formula	case	theory	intrinsic atomic orbital charge on Ce [e]	mean intrinsic atomic orbital charge per HO2 ligand [e]	intrinsic atomic orbital charge on the hydroxide ligand [e]	mean intrinsic atomic orbital charge per water ligand [e]	intrinsic atomic orbital charge on the most positive H [e]	spin population on Ce
aqueous [Ce(HO2)2(OH)(H2O)4]	roughly square antiprismatic, doublet, ligand bound by 2 O and 1 OH, protonated at O and coordinated O; ligand, in any protonation state: peroxide	ωB97M-V/SMD//B3LYP-D4 with no outer waters	1.30	-0.58	-0.57	0.11	0.425	1.01